DFT results

Crystal  Symmetry  System  Method  Remark  Result
ordered Ba0.5Sr0.5TiO3  Amm2, no. 38  biaxially strained by +2% in the (001) plane  DFT-PBEsol  -  longest Sr bond length in the first coordination shell 2.878 Å; εzz (z normal to the (001) plane) -1.049 %
Sr2CuO3  Immm  +0.5% biaxial strain in the (001) plane  DFT-PBEsol  -  longest Sr bond length in the first coordination shell 2.639 Å; εzz (z normal to the (001) plane) -0.303 %
ordered SrHf0.5Ti0.5O3  Amm2, no. 38  -  DFT-r2SCAN  -  longest Sr bond length in the first coordination shell 3.042 Å
ordered Sr0.5Ca0.5TaO3  Imm2, no. 44  biaxially strained by -1.2% in the (001) plane  DFT-r2SCAN  -  longest Sr bond length in the first coordination shell 3.227 Å; εzz (z normal to the (001) plane) 1.082 %
SrHfBi2Sb2  Aem2  -1.5% biaxial strain in the (100) plane  DFT-PBEsol  -  longest Sr bond length in the first coordination shell 3.661 Å; εzz (z normal to the (100) plane) 1.551 %
ordered Sr5Ge1.5Si1.5  F222, no. 22  biaxially strained by +3% in the (100) plane  DFT-PBEsol  -  longest Sr bond length in the first coordination shell 3.516 Å; εzz (z normal to the (100) plane) -1.266 %
Nb1 O6 Ru1 Sr2  C2/m, no. 12  biaxially strained by +1.6% in the (001) plane  DFT-PBEsol  -  longest Sr bond length in the first coordination shell 2.978 Å; εzz (z normal to the (001) plane) -1.634 %
ordered Sr0.5Ca0.5TiO3  P4mm, no. 99  biaxially strained by +3.6% in the (001) plane  DFT-PBEsol  doubtful  longest Sr bond length in the first coordination shell 2.825 Å
Cu1 Lu1 S3 Sr1  Cmcm, no. 63  biaxially strained by +3% in the (001) plane  DFT-r2SCAN  -  longest Sr bond length in the first coordination shell 3.162 Å; εzz (z normal to the (001) plane) -1.352 %
Sr4Fe4O11  Cmmm  -3% uniaxial strain along [001]  DFT-r2SCAN  -  longest Sr bond length in the first coordination shell 2.988 Å; average transverse strain 0.753 %
Fe1 Pt1 Sr1  Imma, no. 74  [100] axis strained uniaxially by -2.4%  DFT-PBEsol  -  longest Sr bond length in the first coordination shell 3.436 Å; average transverse strain 0.802 %
ordered Ba0.25Sr0.75SiN2  Cm, no. 8  biaxially strained by +1.5% in the (001) plane  DFT-PBEsol  -  longest Sr bond length in the first coordination shell 2.918 Å; εzz (z normal to the (001) plane) -0.785 %
H4 Mg1 Sr1  Cmc2_1, no. 36  pressure: 2 GPa  DFT-PBE  -  longest Sr bond length in the first coordination shell 2.731 Å; volume strain εV -4.904 %
Bi1 Nb1 O6 Sr2  Pmm2, no. 25  pressure: 8 GPa  DFT-PBEsol  -  longest Sr bond length in the first coordination shell 2.504 Å; volume strain εV -11.01 %
monoclinic SrC2  -  [001] axis strained uniaxially by -2%  DFT-PBE  -  longest Sr bond length in the first coordination shell 3.032 Å; average transverse strain 0.799 %
K1 O4 Sr1 V1  Pnma, no. 62  biaxially strained by -3% in the (100) plane  DFT-PBE  -  longest Sr bond length in the first coordination shell 2.743 Å; εzz (z normal to the (100) plane) 1.938 %
Ba3SrSn4O12  Pmm2  +1.2% uniaxial strain along [100]  DFT-PBEsol  -  longest Sr bond length in the first coordination shell 3.211 Å; average transverse strain -0.276 %
ordered Ba0.5Sr0.5Zr0.5Ti0.5O3  Pmmm, no. 47  [010] axis strained uniaxially by -0.8%  DFT-PBE  -  longest Sr bond length in the first coordination shell 2.894 Å; average transverse strain 0.198 %
ordered SrZr0.5Ti0.5O3  Pmm2, no. 25  pressure: 2 GPa  DFT-r2SCAN  -  longest Sr bond length in the first coordination shell 3.121 Å; volume strain εV -1.296 %
ordered SrGa1.5Al2.5  P2, no. 3  pressure: 3 GPa  DFT-PBEsol  -  longest Sr bond length in the first coordination shell 3.530 Å; volume strain εV -4.589 %
Cu2 O3 Sr1  Cmmm, no. 65  pressure: 4.5 GPa  DFT-r2SCAN  -  longest Sr bond length in the first coordination shell 2.584 Å; volume strain εV -4.508 %
SrHfCu8Ge2  Cmmm  -  DFT-PBEsol  -  longest Sr bond length in the first coordination shell 2.872 Å
SrHf5  P2/m  +2.25% uniaxial strain along [010]  DFT-r2SCAN  -  longest Sr bond length in the first coordination shell 3.623 Å; average transverse strain -0.533 %
O6 Sb1 Sr2 V1  Pm, no. 6  [100] axis strained uniaxially by +1%  DFT-PBE  -  longest Sr bond length in the first coordination shell 2.808 Å; average transverse strain -0.370 %
F1 Ga1 Mn1 O5 Sr2  Pmmm, no. 47  -  DFT-PBEsol  not the ground state  longest Sr bond length in the first coordination shell 2.806 Å
Sr2Pd2In  C2/c  +0.8% uniaxial strain along [001]  DFT-r2SCAN  -  longest Sr bond length in the first coordination shell 3.888 Å
ordered Ba0.75Sr0.25Si2  Cmmm, no. 65  biaxially strained by +1.6% in the (001) plane  DFT-PBEsol  -  longest Sr bond length in the first coordination shell 3.475 Å; εzz (z normal to the (001) plane) -1.361 %
Cl1 P2 Sr1 Ta1  Ima2, no. 46  biaxially strained by +2.4% in the (001) plane  DFT-PBEsol  -  longest Sr bond length in the first coordination shell 3.661 Å; εzz (z normal to the (001) plane) -3.338 %
Hf1 O3 Sr1  Imma, no. 74  [100] axis strained uniaxially by -0.5%  DFT-PBEsol  -  longest Sr bond length in the first coordination shell 2.613 Å; average transverse strain 0.117 %
Hf2 O6 Pb1 Sr1  Pmm2, no. 25  biaxially strained by +1.5% in the (001) plane  DFT-PBE  -  longest Sr bond length in the first coordination shell 3.127 Å; εzz (z normal to the (001) plane) -0.964 %
ordered SrBiO2Br0.5Cl0.5  Amm2, no. 38  biaxially strained by -1.5% in the (001) plane  DFT-PBE  -  longest Sr bond length in the first coordination shell 2.491 Å; εzz (z normal to the (001) plane) 1.186 %
Ba2 O9 Sr1 Ti3  Pmm2, no. 25  -  DFT-PBE  -  longest Sr bond length in the first coordination shell 3.471 Å